First-principles data

- monoclinic NaTi2BrCl8 [P21]: r²SCAN+U+rVV10 calculated E_gap 2.35 eV
- triclinic K5Ge2Se5 [P-1]: DFT-HSE06 calculated E_gap 2.07 eV
- monoclinic calcium tin telluride CaSnTe2 [C2/m]: DFT-HSE06 calculated E_gap 1.33 eV
- Ba2Pb [C2/m]: DFT-HSE06 calculated E_gap 0.00 eV
- tetragonal sodium zinc aluminum telluride NaZn2AlTe4 [I-42m]: r²SCAN+rVV10 calculated E_gap 1.70 eV
- TlLa2VMo2O12 [C2/c]: G0W0 with spin-orbit coupling calculated E_gap 4.41 eV
- K6NaCaSc(CN2)6 [R3m]: DFT-HSE06 calculated E_gap 4.69 eV
- hexagonal silver indium molybdenum sulfide AgIn2MoS2 [P-6m2]: r²SCAN+rVV10 calculated E_gap 0.00 eV
- trigonal KZr2Ni2Bi3 intermetallic [P-3m1]: DFT-HSE06 calculated E_gap 0.00 eV
- tetragonal ordered Rb0.25K0.5Na2.25Bi [P4/mmm]: r²SCAN+rVV10 calculated E_gap 0.22 eV
- orthorhombic BiTaTeO6 [Pna21]: DFT-HSE06 calculated E_gap 4.21 eV
- trigonal copper zinc sulfide CuZnS2 [P3m1]: DFT-r2SCAN calculated E_gap 0.00 eV
- orthorhombic ordered Rb0.75K0.25Te [Pbam]: DFT-HSE06 calculated E_gap 0.89 eV
- tetragonal tribarium tungstate [I4/m]: r²SCAN+U calculated E_gap 3.25 eV
- tetragonal barium copper oxide BaCu2O4 [I41/a]: r²SCAN+U calculated E_gap 1.08 eV
- Be2PtS3 [P-4m2]: DFT-HSE06 calculated E_gap 2.07 eV